## Y₄PtIn₃ intermetallic, slab model of the (110) surface, ~10 Å thick, indexed on the ordered crystal's axes
GGA-PBEsol results
lattice parameter a: 4.964 angstrom
length of lattice vector b: 15.79 angstrom
mean nearest-neighbour (NN) spacing: 3.063 angstrom
vertical height h between the lowest and highest atoms: 7.696 angstrom